Simulation summary

[DFT-r2SCAN] perovskite zinc metagermanate (space group Pnma, #62): hole effective mass along the c axis = 1.8 mₑ, hole effective mass along the b axis = 5.1 mₑ, hole effective mass along a = 5.1 mₑ
[r2SCAN+rVV10] La₂SbP (space group R-3m, #166): solar absorptivity of the opaque material = 64 %, luminous transmittance T_lum for a 10 nm thin film = 48 %, energy width ΔE of the hyperbolic window = 0.00 eV, absorptive part ε_2 of the interband dielectric function averaged from 800 to 2500 nm = 11
[r2SCAN+rVV10] CaLa₄Y₃Te₈ (space group R-3m, #166): nearest-neighbour bond length d(Y–Te) = 3.09 angstrom, nearest-neighbour bond length d(Ca–Te) = 3.10 angstrom, nearest-neighbour bond length d(La–Te) = 3.23 angstrom
[DFT-HSE06] Rb₂HgNpCl₆ (space group R-3, #148): calculated minimum direct band gap = 2.18 eV